Computed values

Calculations on CaPtNpO6 [P-31c, #163] with DFT (r2SCAN) yield a conduction-band effective mass parallel to the ab plane of 4.1 m₀ and an electron effective mass along c of 20 m₀.
Calculations on C12H30N2O7 [R3, #146] with r2SCAN+rVV10 shifted to the HSE06 gap yield a lowest photon energy with direct absorption coefficient α_dir ≥ 1 μm⁻¹ of 6.65 eV, a calculated onset energy in excess of the band gap Eg of 0.06 eV, a lowest photon energy with direct absorption coefficient α_dir ≥ 10 μm⁻¹ of 7.08 eV, a direct optical absorption coefficient α at λ = 589 nm of 0.00 per μm and an ideal solar conversion efficiency of a 0.5 micron thick PV cell without phonon-assisted absorption of 0.0 %.
With r2SCAN+U, we obtain for CsLiUCl6 [P312, #149] an absolute value of the spin moment μS at the U site (SOC included) of 1.77 Bohr magnetons and a total spin mag. moment incl. SO coupling of 1.90 μB per formula unit.
With DFT (r2SCAN), we obtain for TiCu6Be6 [Immm] an imaginary part of the dielectric constant due to interband transitions at 0.5 eV of 102, an imaginary part of the dielectric constant due to interband transitions at 0.75 eV of 62, an imaginary part of the dielectric constant due to interband transitions at 1 eV of 46, an imaginary part of the dielectric constant due to interband transitions at 1.25 eV of 37, an imaginary part of the dielectric constant due to interband transitions at 1.5 eV of 30 and an imaginary part of the dielectric constant due to interband transitions at 2 eV of 18.
Calculations on Sc6Mg7 [R-3m, #166] with DFT (r2SCAN) yield an imaginary part of the dielectric constant due to interband transitions at 3 eV of 7.7 and an imaginary part of the dielectric constant due to interband transitions at 5 eV of 6.5.
Calculations on PrPdZn [P-62m, #189] with DFT (r2SCAN) yield an imaginary part of the dielectric constant due to interband transitions at 0.5 eV of 98, an imaginary part of the dielectric constant due to interband transitions at 0.75 eV of 57, an imaginary part of the dielectric constant due to interband transitions at 1 eV of 39, an imaginary part of the dielectric constant due to interband transitions at 1.25 eV of 22, an imaginary part of the dielectric constant due to interband transitions at 1.5 eV of 18 and an imaginary part of the dielectric constant due to interband transitions at 2 eV of 16.
Calculations on SnP [P4/mmm] with DFT (r2SCAN) yield a V/N of 23 Å³/atom.
With DFT (r2SCAN), we obtain for Li2YInS4 [P2/m] an yttrium 4d occupation number per atom of 1.8, an indium 5s occupation number per atom of 0.9, an In 5s-band center vs. VBM (occupied states) of -5.73 eV, an indium 5p occupation number per atom of 1.5, a sulfur 3p occupation number per atom of 4.9 and a S 3p-band center vs. VBM (occupied states) of -1.69 eV.